formula & case & functional & remark & result \\
\hline
2H-stacked MoTe$_2$ (P63/mmc) in which nitrogen substitutes for 1% of the tellurium atoms (impurity density 2.6×10²⁰ cm⁻³) & neutral dopants periodically arranged in the layered bulk, cell fixed to the undoped r2SCAN+rVV10 one, spin-orbit interaction omitted & r2SCAN on r2SCAN+rVV10 geometries & not checked against measurements; its carriers are neither clearly free nor bound & energy of the conduction valley at K relative to the band edge (undoped host) 0.138 eV; change on doping in the energy of the conduction valley at K relative to the band edge -0.054 eV; depth of the valence valley at K below the valence band edge (undoped host) 0.071 eV \\
chlorine-doped 2H-MoS$_2$ (P63/mmc) at a doping concentration of 2.3×10²¹ cm⁻³ (6.25% of S sites) & layered bulk, q = 0 dopants in a periodic supercell, cell fixed at the host r2SCAN+rVV10 lattice, dopant site 3m, spin-orbit coupling not included & HSE06 on r2SCAN+rVV10 geometries & not checked against measurements; another form is close in energy, and other methods may prefer it & energy of the conduction valley at K relative to the band edge (undoped host) 0.002 eV \\